r2SCAN+U run on NiGeTeO6 [P-31c, no. 163] finished: Néel temperature = 16 K, mean-field transition temperature TMF = 22 K, paramagnetic Curie–Weiss temperature = -21 K
DFT (r2SCAN) run on SrZrTeO6 [P312, no. 149] finished: hole effective mass mh* in the (001) plane = 8.2 mₑ, hole effective mass along the c axis = 9.7 mₑ
DFT (r2SCAN) run on KLiRuF6 [P312, no. 149] finished: ΔEf = -2.56 eV atom⁻¹
DFT (r2SCAN) run on CoPt2 [I4/mmm] finished: ΔEf = -0.15 eV atom⁻¹
DFT (r2SCAN) run on Hf2ZrAl2 [P4/mbm, no. 127] finished: reflectivity for light of wavelength 450 nm = 42 %, reflectivity for light of wavelength 550 nm = 42 %, reflectivity for light of wavelength 633 nm = 46 %, reflectivity for light of wavelength 650 nm = 46 %
DFT (r2SCAN) run on YRuPtSi2 [I-4m2, no. 119] finished: g(EF) = 0.39 per eV per atom
r2SCAN+rVV10 run on CaLaNi [Immm] finished: magnetic moment = 0.17 Bohr magnetons per atom
DFT (r2SCAN) run on Ba2Au3Sn4Sb [P-4m2, no. 115] finished: Drude plasma frequency = 3.44 eV, root-mean-square Fermi velocity = 6.50 ×10⁵ m/s, figure of merit ρ0λ = 29.3 ×10⁻¹⁶ Ω m², smallest principal plasma frequency = 1.71 eV, highest plasma frequency ωp in any direction = 4.04 eV, resistivity–mean free path product along the best axis = 21.7 ×10⁻¹⁶ Ω m²
DFT (r2SCAN) run on EuPtGe3 [I4mm] finished: elastic stiffness constant C11 = 140 GPa, elastic stiffness constant C12 = 68.5 GPa, elastic stiffness constant C13 = 72.2 GPa, elastic stiffness constant C33 = 146 GPa, elastic stiffness constant C44 = 39.1 GPa, elastic stiffness constant C66 = 37.4 GPa
DFT (r2SCAN) run on AgAu4In [Cmmm, no. 65] finished: Drude plasma frequency = 8.11 eV, root-mean-square Fermi velocity = 12.7 ×10⁵ m/s, figure of merit ρ0λ = 9.72 ×10⁻¹⁶ Ω m², smallest principal plasma frequency = 7.93 eV, highest plasma frequency ωp in any direction = 8.32 eV, resistivity–mean free path product along the best axis = 9.39 ×10⁻¹⁶ Ω m²
hybrid DFT (HSE06) run on BaAgSb [P63/mmc, no. 194] finished: calculated bandgap = 0.50 eV
DFT (r2SCAN) run on SrCa3Ni [Pm-3m, no. 221] finished: elastic stiffness constant C11 = 40.0 GPa, elastic stiffness constant C12 = 16.1 GPa, elastic stiffness constant C44 = 15.2 GPa
r2SCAN shifted to the HSE06 gap run on Li3AgH4 [Pmn21, no. 31] finished: direct absorption edge (α = 1 μm⁻¹) = 3.78 eV, calculated onset energy in excess of the band gap Eg = 0.22 eV, direct absorption edge (α = 10 μm⁻¹) = 4.38 eV, coefficient of direct absorption for 589 nm light = 0.00 per μm, limiting efficiency of a 0.5-micrometre-thick solar cell based on the direct absorption spectrum = 0.3 %
r2SCAN+U+rVV10 run on NiMn5Cl12 [C2/m, no. 12] finished: electron density-of-states effective mass = 19 mₑ, conduction-band effective DOS at 300 K = 2.1e+21 cm^-3, energy separation to the next conduction band of the same spin = 0.00 eV, E_CBM(opposite spin) − E_CBM = 1.10 eV, hole effective mass mh* = 2.9 mₑ, mh* (∥ layers) = 2.0 mₑ
DFT (r2SCAN) run on HfPt5 [Cmmm, no. 65] finished: ε″ (interband, 3 eV) = 16, ε″ (interband, 5 eV) = 11
r2SCAN+rVV10 run on CaSb3 [P-1, no. 2] finished: ε″ (interband, 0.5 eV) = 3.1, ε″ (interband, 0.75 eV) = 5.8, ε″ (interband, 1 eV) = 9.3, ε″ (interband, 1.25 eV) = 16, ε″ (interband, 1.5 eV) = 24, ε″ (interband, 2 eV) = 28
DFT (r2SCAN) run on Ru2Rh3Pt2 [C2/m, no. 12] finished: density of states at the Fermi energy including spin-orbit interaction = 1.13 per eV per atom, cohesive energy with SOC = 5.47 eV atom⁻¹
DFT (r2SCAN) run on γ-CuMoO4 finished: electron effective mass = 5.40 mₑ
DFT (r2SCAN) run on HfCo6Al5 [Cmmm, no. 65] finished: shear elastic modulus = 114 GPa, E = 280 GPa, transverse contraction ratio = 0.23, D_calc = 7.57 g/cm^3, bulk modulus = 171 GPa, universal anisotropy factor AU = 0.22
DFT (r2SCAN) run on Ni5IrGe2 [Pbam, no. 55] finished: modulus of the Ni atomic spin moment with SO coupling = 0.26 μ_B, total spin moment (SOC included) = 1.18 μB per formula unit
DFT (r2SCAN) run on Sr2MgIn4Al3 [P-4m2, no. 115] finished: average Bader charge of Sr = 1.37 e, average Bader charge of Mg = 1.43 e, average Bader charge of In = -1.27 e, average Bader charge of Al = 0.30 e
DFT (r2SCAN) run on Mg2Pd5 [C2/c] finished: Drude plasma frequency = 4.02 eV, root-mean-square Fermi velocity = 5.32 ×10⁵ m/s, figure of merit ρ0λ = 17.1 ×10⁻¹⁶ Ω m², smallest principal plasma frequency = 3.69 eV, highest plasma frequency ωp in any direction = 4.20 eV, resistivity–mean free path product along the best axis = 15.6 ×10⁻¹⁶ Ω m²
DFT (r2SCAN) run on YSc3Mg12 [P4/mmm] finished: EFG Vzz (Y) = 1.18 ×10²¹ V/m², Y quadrupolar asymmetry parameter ηQ = 0.00
DFT (r2SCAN) run on CsKMgF4 [I4mm] finished: ΔEf = -3.35 eV atom⁻¹
DFT (r2SCAN) run on K2LiRhH6 [P-3m1, no. 164] finished: hole effective mass along the c axis = 45 mₑ
DFT (r2SCAN) run on Ca5Zn2Sn5 [Immm, no. 71] finished: (ρλ)_max (worst transport axis) = 46.0 ×10⁻¹⁶ Ω m²
r2SCAN+rVV10 run on YScBrCl2 [C2/m, no. 12] finished: mdh* = 14 mₑ, VB effective density of states at 300 K = 1.4e+21 cm^-3, energy separation ΔE to the next valence band = 0.20 eV
DFT (r2SCAN) run on AgVF6 [R-3m, no. 166] finished: effective mass of electrons in the (001) plane = 13 mₑ, effective mass of electrons along the crystallographic c axis = 16 mₑ
r2SCAN+rVV10 run on CsAgDyCl5 [C2/c, no. 15] finished: V/N = 31.1 Å3/atom
r2SCAN+rVV10 shifted to the HSE06 gap run on CsGdTe2 [P63/mmc, no. 194] finished: calculated onset energy in excess of the band gap Eg = 0.35 eV, direct absorption edge (α = 10 μm⁻¹) = 2.74 eV, coefficient of direct absorption for 589 nm light = 0.31 per μm, limiting efficiency of a 0.5-micrometre-thick solar cell based on the direct absorption spectrum = 15.1 %
DFT (r2SCAN) run on Pd12Sn3As [P4/mmm, no. 123] finished: As 4s electron count per atom (filled states) = 1.7, DOS-weighted average of E − EF over occupied As 4s states = -11.50 eV, As 4p electron count per atom (filled states) = 3.2, DOS-weighted average of E − EF over occupied As 4p states = -5.03 eV
r2SCAN+U run on BeNiGe2O6 [C2/c, no. 15] finished: average Bader charge of Be = 1.77 e, average Bader charge of Ni = 1.37 e, average Bader charge of Ge = 2.51 e, average Bader charge of O = -1.36 e